First-principles data

Be4Te3Se (Amm2) by DFT-HSE06 (remark: doubtful: it includes the strain energy of another functional's geometry) => mixing enthalpy with respect to P42/mnm BeSe and P42/mnm BeTe 27.33 meV atom⁻¹